Calculated properties

| Formula | Space group | Case | Theory | Remark | Result |
|---|---|---|---|---|---|
| Na2SO4 (V) | - | neutral vacancy on the S sublattice, 28-atom cell, from the pure elements | BLYP | doubtful: it includes the strain energy of another functional's geometry | energy of formation 12.65 eV |
| NiAl2(0 0 1) | #71 | 4.0 Å film | MEAM (force field) | - | specific surface energy 1.09 J/m2 |